Calculated properties

amorphous Si28B24N54C8H10 cell representing SiBCN with 8 at.% H, reaction B-C + H2O → B-OH + H-C of one molecule with one B-C bond, at one 1.42 Å bond picked for a low transition state, with the attacked B bonded to 1 N and 1 C, and the leaving C to 1 B and 2 Si at angles of 117° and 125° to the bond | PBE0-D3(BJ) on r2SCAN+rVV10 geometries (remark: the glass is a bond-switching model; this glass's gap and easiest reactions may be those of defects; the molecule splits at another bond first; the attacked bond doesn't fully break) | theoretical Eg(Γ) of the product cell: 4.67 eV
Cl-elimination step cyclo[CH(SiCl3)CHCHCHCH]* → cyclo[CH(SiCl2)CHCHCHCH]* + Cl* on a CoSi2(110) slab with Co/Si termination | rev-vdW-DF2 (remark: this method missed its lab check) | forward barrier Ea,fwd, referenced to the adsorbed reactant: 0.76 eV | apparent activation barrier, referenced to the gas-phase reactant: -0.80 eV
rutile titanium(IV) oxide (P4_2/mnm), Si-on-Ti substitution, μi = μi(pure element) for every species | r2SCAN with HSE06 band edges (remark: not checked against measurements) | formation energy with the Fermi level at midgap: 1.95 eV | most stable charge state with the Fermi level at midgap: 0.00 e
AlCl3 adsorbed on α-cristobalite SiO2(101) with 4.9 Si-CH3 per nm², coverage 0.61 per nm², intact | rev-vdW-DF2//r2SCAN+rVV10 (remark: not checked against measurements) | energy of adsorption from half an isolated Al2Cl6 molecule: 0.00 eV
reaction between adsorbed CpTiCl3 and adsorbed Al(CH3)2 to form adsorbed CpTiCl2 and Al(CH3)2Cl on γ-TiAl(110) with Al termination | RPBE//rev-vdW-DF2 (remark: may include the slab's own magnetism; only an estimate, as no saddle converged) | E_act vs. separately adsorbed reactants: 0.33 eV
CH3CH(CH3)NH2(ads) on NiSi(111) with Ni/Si termination | detailed balance with unit sticking on RPBE//rev-vdW-DF2 (remark: the same calculation in rev-vdW-DF2 missed its lab check on binding energies) | desorption rate constant at 200 °C, log10(k/s⁻¹): 9.7 | desorption rate constant at 300 °C, log10(k/s⁻¹): 10.9 | desorption rate constant at 400 °C, log10(k/s⁻¹): 11.8
HCl(ads) on Al3Sc(111) with Al/Sc termination | r2SCAN+rVV10//rev-vdW-DF2 (remark: the same calculation in rev-vdW-DF2 missed its lab check on binding energies; some starts fell apart, so it may be short-lived) | G_ads (harmonic), 10 Pa, 200 °C: 0.52 eV | G_ads (harmonic), 10 Pa, 300 °C: 0.70 eV | G_ads (harmonic), 10 Pa, 400 °C: 0.88 eV
monoclinic hafnium(IV) oxide, F-on-O substitution complexed with F in an interstitial position, charge -1, spin 1/2, on the O site with 3 Hf at a mean 2.08 Å, about C1 symmetry, nucleus: Hf with 7 O at 2.05 to 2.26 Å, 3.42 Å from the atom with the most spin | r2SCAN on HSE06 geometries (remark: hardly checked against measurements for such a metal; the orbital term is left out, and may be large; the isotropic part lacks core polarization) | Hf-177 isotropic HFCC: 19.3 MHz | b(¹⁷⁷Hf) in A∥ = a + 2b: -0.53 MHz
three-step thermal ALD of Ir on the Ir(111) surface with sequential IrCl(CO)3, CH3CH2I and H2 exposures, doses: 10 Pa for 2 s then 100 Pa for 10 s then 100 Pa for 10 s, with 5 s purges | a mean-field microkinetic model on rev-vdW-DF2 (worse than guessing on published processes) (remark: this model missed its lab check; the model has no sink for the precursor's carbon, so any that stays limits growth; the window has gaps) | bottom of the ALD process temperature window, scan of 50–400 °C: 100 °C
gas-phase ion-pair dissociation e⁻ + Ti(SiCl3)Cl3 → Ti(SiCl3)Cl2⁺ + Cl⁻ + e⁻ | PBE0-D3(BJ)//ωB97X-D3(BJ) (remark: not checked against measurements; a ground state's spin is unsure) | reaction threshold energy from thermochemistry at 0 K: 8.10 eV
bond scission of adsorbed AlH(CH3)Cl that gives AlHCl* and CH3* on the Al-terminated (110) surface of Al3Ta | RPBE//rev-vdW-DF2 (remark: this method puts whole depositions too far uphill) | reaction energy relative to isolated adsorbed species, without coadsorbate interactions: 0.58 eV
unsupported 6-cation-layer ZrO2 (001) slab cleaved from the tetragonal P42/nmc phase, NH3 adsorbed on both surfaces at 2 per 26 Å² each, indexed to lattice parameters 3.6, 3.6 and 5.2 Å | PBEsol on r2SCAN+rVV10 geometries (remark: not checked against measurements; it may have no barrier to the lower form; only metastable) | E_surf (mean of both faces, relative to the crystal and free NH3 at 0 K): 0.4 J/m^2 | ΔE vs. bulk m-phase (P21/c) and free NH3 at 0 K: 173.3 meV per cation | total-energy change on adsorption per NH3 added to the pristine slab (negative if stabilizing): -0.808 eV